HSE06 hybrid DFT gives AlSnMn (P42/mmc, No. 131) (remark: doubtful) a Voigt–Reuss–Hill shear modulus of 31.34 GPa, an E_Hill of 77.23 GPa, a c11 of 99.94 GPa, a c12 of 5.66 GPa, a c13 of 32.27 GPa and a c33 of 94.88 GPa.
rVV10 predicts that GaPtF6 (C2/m, No. 12) has a Voigt–Reuss–Hill shear modulus of 21.78 GPa, an E_Hill of 56.50 GPa and a Poisson's ratio (Hill) of 0.297.
GFN1-xTB (tight binding) predicts that Sn2Ge3 (Imma, No. 74) has a Voigt–Reuss–Hill shear modulus of 21.35 GPa, an E_Hill of 57.92 GPa, a Poisson's ratio (Hill) of 0.357, an empirically estimated Vickers hardness of 3.224 GPa, a polycrystalline longitudinal elastic wave velocity v_l of 4.163 km/s and an isotropic aggregate V_S of 1.966 km/s.
MACE-MPA-0 (machine-learned potential) gives W3Nb3Ge2Si (P-62m, No. 189) a Voigt–Reuss–Hill shear modulus of 89.12 GPa, an E_Hill of 236.8 GPa, a c11 of 355.6 GPa, a c12 of 171.9 GPa, a c13 of 176.6 GPa and a c33 of 313.5 GPa.
SevenNet-0 (machine-learned potential) predicts that AlGaBAs3 (P3m1, No. 156) has a Voigt–Reuss–Hill shear modulus of 32.49 GPa, an E_Hill of 84.71 GPa, a c11 of 108.4 GPa, a c12 of 47.85 GPa, a c13 of 45.69 GPa and a c33 of 159.9 GPa.
DFT-LDA predicts that half-Heusler CoTiAs has a Voigt–Reuss–Hill shear modulus of 102.2 GPa, an E_Hill of 260.8 GPa, a c11 of 324.9 GPa, a c12 of 129.4 GPa and a c44 of 105.2 GPa.
MACE-MPA-0 (machine-learned potential) predicts that Pb6STe5 (P-3m1, No. 164) has a Voigt–Reuss–Hill shear modulus of 20.71 GPa, an E_Hill of 52.84 GPa, a c11 of 65.49 GPa, a c12 of 22.30 GPa, a c13 of 30.25 GPa and a c33 of 56.23 GPa.
PET-OMat-S (machine-learned potential) predicts that Cu7Rh (Fm-3m, No. 225) has a Voigt–Reuss–Hill shear modulus of 52.89 GPa, an E_Hill of 142.4 GPa, a c11 of 189.2 GPa, a c12 of 137.5 GPa, a c44 of 85.03 GPa and a Poisson's ratio (Hill) of 0.347.
DFT (PBEsol) gives CuAl3Ga2O8 (Imm2) a Voigt–Reuss–Hill shear modulus of 78.77 GPa, an E_Hill of 208.1 GPa, an ω_max(Γ) of the simulation cell of 743.8 1/cm, an enthalpy of mixing ΔH_mix from the F-43m end members CuGa5O8 and CuAl5O8 of 26.11 meV per atom, a Poisson's ratio (Hill) of 0.321 and a polycrystalline longitudinal elastic wave velocity v_l of 7.691 km/s.
MACE-MPA-0+D3(BJ) (machine-learned potential) predicts that Al4SeS3 (Cm, No. 8) has a Voigt–Reuss–Hill shear modulus of 23.07 GPa, an E_Hill of 58.51 GPa and a Poisson's ratio (Hill) of 0.268.
SevenNet-0 (machine-learned potential) predicts that PdNa2O3 (C2/m, No. 12) has a Voigt–Reuss–Hill shear modulus of 45.56 GPa, an E_Hill of 116.3 GPa, a Poisson's ratio (Hill) of 0.277, a polycrystalline longitudinal elastic wave velocity v_l of 5.532 km/s, an isotropic aggregate V_S of 3.075 km/s and a Θ_D (elastic) of 451.6 K.
PET-MAD-S 1.6 (machine-learned potential) gives In5GaAs3Sb3 (P3m1) a Voigt–Reuss–Hill shear modulus of 23.21 GPa, an E_Hill of 60.08 GPa, a c11 of 81.50 GPa, a c12 of 32.38 GPa, a c13 of 28.97 GPa and a c33 of 95.61 GPa.